* h-BN (P6_3/mmc), -4.5% (0001) biaxial strain: PBE+rVV10L average electron effective mass 0.60 m_0
* ordered Cd0.5Mg0.5S (R3m): HSE06@PBE computed band gap 2.76 eV
* wurtzite ZnO (P63mc), +3% biaxial strain in the (0001) plane, other dimensions held: PBEsol average nearest-neighbor distance 2.012 Å, minimum distance from O to its nearest neighbors 2.012 Å, d_max from O to its first coordination shell 2.012 Å
* InGaAl2N4 (P-6m2), at 6 GPa: PBE+D3(BJ)-ATM hole effective mass m_h* harmonically averaged over directions 0.604 m_0